crystal & space group & functional & result \\
\hline
CoIr & I41/amd & r2SCAN meta-GGA & unscreened Drude ħω_p 5.68 eV; minimum unscreened plasma energy over polarizations 5.34 eV; quasi-static Q$_{LSPR}$ (−ε$_{1}$/ε$_{2}$) at 633 nm 0.04; solar absorptivity of the opaque material 30 %; daylight transmittance of a 10 nm film 9 %; hyperbolic bandwidth 0.00 eV \\
manganese tin germanide Mn$_{3}$Sn$_{2}$Ge & P6/mmm, no. 191 & r2SCAN meta-GGA & unscreened Drude ħω_p 4.24 eV; minimum unscreened plasma energy over polarizations 3.42 eV; energy of the lowest plasmon mode 16.75 eV; quasi-static Q$_{LSPR}$ (−ε$_{1}$/ε$_{2}$) at 633 nm 0.00; solar absorptivity of the opaque material 45 %; daylight transmittance of a 10 nm film 24 % \\
FePd$_{4}$Ag intermetallic & Pmmm, no. 47 & r2SCAN meta-GGA & unscreened Drude ħω_p 5.42 eV; minimum unscreened plasma energy over polarizations 4.87 eV; quasi-static Q$_{LSPR}$ (−ε$_{1}$/ε$_{2}$) at 633 nm 0.58; solar absorptivity of the opaque material 32 %; daylight transmittance of a 10 nm film 21 %; hyperbolic bandwidth 0.00 eV \\
ScPd$_{4}$Ga$_{2}$Al intermetallic & R-3m, no. 166 & r2SCAN meta-GGA & unscreened Drude ħω_p 5.91 eV; minimum unscreened plasma energy over polarizations 5.41 eV; energy of the lowest plasmon mode 14.11 eV; quasi-static Q$_{LSPR}$ (−ε$_{1}$/ε$_{2}$) at 633 nm 0.15; solar absorptivity of the opaque material 38 %; daylight transmittance of a 10 nm film 35 % \\
Ag6Se2F & C2/m & r2SCAN meta-GGA & unscreened Drude ħω_p 2.30 eV; minimum unscreened plasma energy over polarizations 1.62 eV; interband absorption onset energy 0.39 eV; solar absorptivity of the opaque material 63 %; daylight transmittance of a 10 nm film 39 %; hyperbolic bandwidth 0.17 eV \\
TiMn2B2 & I4/mmm & r2SCAN meta-GGA & unscreened Drude ħω_p 2.97 eV; minimum unscreened plasma energy over polarizations 2.76 eV; energy of the lowest plasmon mode 8.64 eV; solar absorptivity of the opaque material 42 %; daylight transmittance of a 10 nm film 15 %; hyperbolic bandwidth 0.00 eV \\
Y$_{4}$SbPTe$_{2}$ & P2/m, no. 10 & r²SCAN+rVV10 & unscreened Drude ħω_p 3.57 eV; minimum unscreened plasma energy over polarizations 3.07 eV; energy of the lowest plasmon mode 1.44 eV; extent of the optically clear region above the plasmon energy 0.00 eV; solar absorptivity of the opaque material 63 %; daylight transmittance of a 10 nm film 53 % \\
DyPtP & P-6m2 & r2SCAN meta-GGA & unscreened Drude ħω_p 4.26 eV; energy of the lowest plasmon mode 16.36 eV; solar absorptivity of the opaque material 54 %; daylight transmittance of a 10 nm film 37 %; hyperbolic bandwidth 0.00 eV; absorptive part ε$_{2}$ of the interband dielectric function averaged from 800 to 2500 nm 13 \\
Ba$_{2}$CuAgAu$_{6}$ intermetallic & C2/m, no. 12 & r2SCAN meta-GGA & unscreened Drude ħω_p 2.98 eV; minimum unscreened plasma energy over polarizations 2.08 eV; energy of the lowest plasmon mode 8.05 eV; quasi-static Q$_{LSPR}$ (−ε$_{1}$/ε$_{2}$) at 633 nm 0.28; solar absorptivity of the opaque material 44 %; daylight transmittance of a 10 nm film 34 % \\
LaBi$_{2}$Cu$_{2}$O$_{4}$Te$_{2}$ & I4/mmm, no. 139 & r²SCAN+rVV10 & unscreened Drude ħω_p 2.53 eV; minimum unscreened plasma energy over polarizations 0.37 eV; energy of the lowest plasmon mode 1.37 eV; extent of the optically clear region above the plasmon energy 0.36 eV; solar absorptivity of the opaque material 69 %; daylight transmittance of a 10 nm film 60 % \\
vanadium iridium silicide VIrSi & P-6m2, no. 187 & r2SCAN meta-GGA & unscreened Drude ħω_p 4.21 eV; minimum unscreened plasma energy over polarizations 3.33 eV; energy of the lowest plasmon mode 22.26 eV; solar absorptivity of the opaque material 45 %; daylight transmittance of a 10 nm film 21 %; hyperbolic bandwidth 0.00 eV \\
lanthanum nickel silicide La$_{5}$Ni$_{2}$Si & I4/mcm, no. 140 & r2SCAN meta-GGA & unscreened Drude ħω_p 2.39 eV; minimum unscreened plasma energy over polarizations 1.60 eV; energy of the lowest plasmon mode 11.94 eV; quasi-static Q$_{LSPR}$ (−ε$_{1}$/ε$_{2}$) at 633 nm 0.15; solar absorptivity of the opaque material 38 %; daylight transmittance of a 10 nm film 21 % \\
calcium gallium silicide Ca$_{2}$GaSi$_{2}$ & C2/m, no. 12 & r2SCAN meta-GGA & unscreened Drude ħω_p 2.80 eV; minimum unscreened plasma energy over polarizations 1.73 eV; energy of the lowest plasmon mode 13.85 eV; solar absorptivity of the opaque material 55 %; daylight transmittance of a 10 nm film 32 %; hyperbolic bandwidth 0.15 eV \\
La2PdAu3Zn4 & P-4m2 & r2SCAN meta-GGA & unscreened Drude ħω_p 4.29 eV; minimum unscreened plasma energy over polarizations 3.13 eV; energy of the lowest plasmon mode 11.11 eV; quasi-static Q$_{LSPR}$ (−ε$_{1}$/ε$_{2}$) at 633 nm 0.70; solar absorptivity of the opaque material 31 %; daylight transmittance of a 10 nm film 33 % \\
palladium selenide Pd$_{5}$Se & Cmmm, no. 65 & r2SCAN meta-GGA & unscreened Drude ħω_p 4.38 eV; minimum unscreened plasma energy over polarizations 3.95 eV; quasi-static Q$_{LSPR}$ (−ε$_{1}$/ε$_{2}$) at 633 nm 0.52; solar absorptivity of the opaque material 33 %; daylight transmittance of a 10 nm film 22 %; hyperbolic bandwidth 0.00 eV \\
Rh$_{2}$GeSi & P2$_{1}$/m, no. 11 & r2SCAN meta-GGA & unscreened Drude ħω_p 3.04 eV; minimum unscreened plasma energy over polarizations 1.55 eV; energy of the lowest plasmon mode 20.83 eV; solar absorptivity of the opaque material 54 %; daylight transmittance of a 10 nm film 22 %; hyperbolic bandwidth 0.30 eV \\
aluminum boride AlB & R3m, no. 160 & r2SCAN meta-GGA & unscreened Drude ħω_p 8.45 eV; minimum unscreened plasma energy over polarizations 7.99 eV; quasi-static Q$_{LSPR}$ (−ε$_{1}$/ε$_{2}$) at 633 nm 1.1; solar absorptivity of the opaque material 21 %; daylight transmittance of a 10 nm film 15 %; hyperbolic bandwidth 0.03 eV \\
BaRhAgSn$_{2}$ intermetallic & I-4m2, no. 119 & r2SCAN meta-GGA & unscreened Drude ħω_p 4.41 eV; minimum unscreened plasma energy over polarizations 4.26 eV; energy of the lowest plasmon mode 11.23 eV; solar absorptivity of the opaque material 47 %; daylight transmittance of a 10 nm film 41 %; hyperbolic bandwidth 0.00 eV \\
thulium manganese germanide TmMnGe & P-62m, no. 189 & r2SCAN meta-GGA & unscreened Drude ħω_p 1.49 eV; energy of the lowest plasmon mode 16.08 eV; solar absorptivity of the opaque material 52 %; daylight transmittance of a 10 nm film 25 %; absorptive part ε$_{2}$ of the interband dielectric function averaged from 800 to 2500 nm 22 \\
Gd$_{2}$Sc$_{2}$Ge$_{2}$O & I4/mmm, no. 139 & r2SCAN meta-GGA & unscreened Drude ħω_p 2.28 eV; minimum unscreened plasma energy over polarizations 1.83 eV; energy of the lowest plasmon mode 14.72 eV; solar absorptivity of the opaque material 56 %; daylight transmittance of a 10 nm film 32 %; hyperbolic bandwidth 0.00 eV \\
Sr$_{2}$Cu$_{6}$Zn$_{3}$ intermetallic & R-3c, no. 167 & r2SCAN meta-GGA & unscreened Drude ħω_p 4.77 eV; minimum unscreened plasma energy over polarizations 4.68 eV; energy of the lowest plasmon mode 11.01 eV; quasi-static Q$_{LSPR}$ (−ε$_{1}$/ε$_{2}$) at 633 nm 0.74; solar absorptivity of the opaque material 30 %; daylight transmittance of a 10 nm film 30 % \\
Sc8CN3S4 & R-3m & r2SCAN meta-GGA & unscreened Drude ħω_p 4.21 eV; minimum unscreened plasma energy over polarizations 3.33 eV; energy of the lowest plasmon mode 19.64 eV; solar absorptivity of the opaque material 61 %; daylight transmittance of a 10 nm film 66 %; hyperbolic bandwidth 0.34 eV \\
ZrTi$_{3}$As$_{2}$P$_{2}$ & P3m1, no. 156 & r2SCAN meta-GGA & unscreened Drude ħω_p 2.61 eV; minimum unscreened plasma energy over polarizations 1.96 eV; energy of the lowest plasmon mode 19.38 eV; solar absorptivity of the opaque material 47 %; daylight transmittance of a 10 nm film 27 %; hyperbolic bandwidth 0.00 eV \\
In$_{4}$Bi$_{3}$ intermetallic & R-3, no. 148 & r²SCAN+rVV10 & unscreened Drude ħω_p 4.42 eV; minimum unscreened plasma energy over polarizations 3.47 eV; energy of the lowest plasmon mode 12.26 eV; quasi-static Q$_{LSPR}$ (−ε$_{1}$/ε$_{2}$) at 633 nm 0.63; solar absorptivity of the opaque material 25 %; daylight transmittance of a 10 nm film 13 % \\